Simulation summary

We ran rev-vdW-DF2 on the transition state for diffusion of O into the Ru(0001) surface (the most weakly bound atom of an adsorbed layer of 15.7 O atoms/nm² (9 per cell), with the others left on the surface, between its most stable site up to 2.15 Å deep and that 2.15 to 4.3 Å deep) and found that its vibrational frequency of O in the fixed host (lower of two modes across the path) is 693 cm⁻¹ and its vibrational frequency of O in the fixed host (higher of two modes across the path) is 729 cm⁻¹.
We ran rev-vdW-DF2 on O at a subsurface interstitial site of W(110) (weakest-bound O at 10.5 atoms/nm² (6/cell), most stable site at 2.15–4.3 Å depth, others still adsorbed) and found that its vibrational frequency of O in the fixed host (lowest of three modes) is 430 cm⁻¹, its vibrational frequency of O in the fixed host (middle of three modes) is 660 cm⁻¹ and its vibrational frequency of O in the fixed host (highest of three modes) is 757 cm⁻¹.